First-principles data

According to DD-PBE0 on HSE06 geometries, a Zn<sub>C</sub> center in diamond (C) (charge -1, spin 1/2, about C3v symmetry, nucleus: Zn with 4 C at 1.78 to 1.85 Å, part of the defect, 1.85 Å from the atom with the most spin) has a ⁶⁷Zn electric quadrupole coupling e²qQ/h of 86.1 MHz and a spin density integrated over the atom's Voronoi cell of 0.137 electrons. At the DD-PBE0 on HSE06 geometries level, Zn on Al's site next to a vacancy of Al in wurtzite AlN in P63mc (charge 0, spin 1, about Cs symmetry, nucleus: Zn with 4 N at 1.98 to 2.04 Å, part of the defect, 3.16 Å from the atom with the most spin) (remark: the ground state is unsure; may be spin-contaminated) shows a ⁶⁷Zn electric quadrupole coupling e²qQ/h of 11.8 MHz and a spin density integrated over the atom's Voronoi cell of -0.011 electrons. At the PBEsol on HSE06 geometries level, Na on Zn's site next to Na on Zn's site in wurtzite ZnO in P63mc (charge -1, spin 1/2, about Cs symmetry, nucleus: Zn with 4 O at 1.94 to 1.98 Å, 1.98 Å from the atom with the most spin, mean of 2 alike) (remark: another electronic state than HSE06's) shows a ⁶⁷Zn electric quadrupole coupling e²qQ/h of 9.49 MHz and a spin density integrated over the atom's Voronoi cell of 0.015 electrons. At the hybrid DFT (HSE06) level, the (Zn<sub>Al</sub>–Zr<sub>Al</sub>) defect complex in alpha-Al<sub>2</sub>O<sub>3</sub> (charge -1, spin 1/2, about C1 symmetry, nucleus: Zn with 6 O at 1.91 to 2.24 Å, part of the defect, 2.82 Å from the atom with the most spin) shows a ⁶⁷Zn electric quadrupole coupling e²qQ/h of 17.8 MHz, an EFG asymmetry parameter η of 0.55, a spin density integrated over the atom's Voronoi cell of 0.006 electrons and a d-projected spin magnetization within the atom's PAW sphere of 0.001 electrons. At the r²SCAN on HSE06 geometries level, the (C<sub>O</sub>–Zn<sub>Ga</sub>) defect complex in β-Ga<sub>2</sub>O<sub>3</sub> in C2/m (charge 0, spin 1/2, on the Ga site with 4 O at a mean 1.84 Å and the O site with 3 Ga at a mean 1.87 Å, about C1 symmetry, nucleus: Zn with 3 O at 1.88 to 1.95 Å and 1 C at 2.15 Å, part of the defect, 2.15 Å from the atom with the most spin) shows a ⁶⁷Zn electric quadrupole coupling e²qQ/h of 31.4 MHz and a spin density integrated over the atom's Voronoi cell of 0.106 electrons. At the hybrid DFT (HSE06) level, the (Zn<sub>Ga</sub>–Zn<sub>Ga</sub>) defect complex in α-GaN (charge -1, spin 1/2, about Cs symmetry, nucleus: Zn with 4 N at 1.99 to 2.06 Å, part of the defect, 2.06 Å from the atom with the most spin, mean of 2 alike) shows a ⁶⁷Zn electric quadrupole coupling e²qQ/h of 24.7 MHz, an EFG asymmetry parameter η of 0.52, a spin density integrated over the atom's Voronoi cell of 0.036 electrons, an atomic s spin population ρ<sub>s</sub> (PAW sphere) of -0.008 electrons, a site-projected net spin of p character (PAW sphere) of 0.013 electrons and a d-projected spin magnetization within the atom's PAW sphere of 0.035 electrons. According to DD-PBE0 on HSE06 geometries, the (Zn<sub>Ga</sub>–H<sub>i</sub>) defect complex in zincblende GaP (charge -1, spin 1/2, about Cs symmetry, nucleus: Zn with 4 P at 2.33 to 2.42 Å and 1 H at 2.44 Å, part of the defect, 3.89 Å from the atom with the most spin) (remark: this charge is never the stable one) has a ⁶⁷Zn electric quadrupole coupling e²qQ/h of 12.3 MHz and a spin density integrated over the atom's Voronoi cell of 0.033 electrons. At the r²SCAN on HSE06 geometries level, the (F<sub>O</sub>–Zn<sub>In</sub>) defect complex in bixbyite In<sub>2</sub>O<sub>3</sub> (charge +1, spin 1/2, on the In site with 6 O at a mean 2.19 Å, about C1 symmetry, nucleus: Zn with 5 O at 2.04 to 2.12 Å, part of the defect, 2.06 Å from the atom with the most spin) shows a ⁶⁷Zn electric quadrupole coupling e²qQ/h of 13.4 MHz and a spin density integrated over the atom's Voronoi cell of 0.046 electrons.